Computed values

| Formula | Symmetry | Case | Functional | Remark | ²⁹Si Fermi contact term [MHz] | b(²⁹Si) (A∥ = a + 2b) [MHz] |
|---|---|---|---|---|---|---|
| β-N4Si3 | - | Ti_Si-V_N pair, charge -2, spin 1/2, on the N site with 3 Si at a mean 1.74 Å, about Cs symmetry, nucleus: Si with 4 N at 1.67 to 1.75 Å, 3.02 Å from the atom with the most spin | HSE06 | the isotropic part lacks core polarization | -14.0 | -1.14 |
| Si-I | - | Ge_Si-Zn_Si pair, charge -1, spin 1/2, about Cs symmetry, nucleus: Si with 4 Si at 2.35 to 2.36 Å, 5.97 Å from the atom with the most spin | PBEsol on HSE06 geometries | sensitive to the k-mesh; the isotropic part lacks core polarization | -8.33 | -3.37 |
| α-quartz O2Si | #154 | C_Si-N_O pair, charge 0, spin 1/2, about C1 symmetry, nucleus: Si with 4 O at 1.61 to 1.64 Å, 3.62 Å from the atom with the most spin | DD-PBE0 on HSE06 geometries | the isotropic part lacks core polarization | -2.75 | -0.68 |
| 4H-CSi | - | F_C-O_i pair, 4H polytype, charge 0, spin 1/2, on the quasi-cubic site of C, about Cs symmetry, nucleus: Si with 4 C at 1.88 to 1.89 Å, 2.91 Å from the atom with the most spin, mean of 2 alike | r2SCAN on HSE06 geometries | probably depends on the cell's size; the isotropic part lacks core polarization | -16.2 | -0.22 |